First-principles data

When the type-B ledge (close-packed, with a triangular microfacet as its riser) on the (111)-oriented surface of Co (cobalt) (Fm-3m, no. 225) (unreconstructed, one layer high, from the vicinal (553) surface with terraces 9.2 Å wide) is calculated with r2SCAN+rVV10 on rescaled PBEsol geometries (remark: this method missed its lab check), the energy to form one repeat length of step edge is 434 meV and the step energy per unit length is 175.0 meV/Å.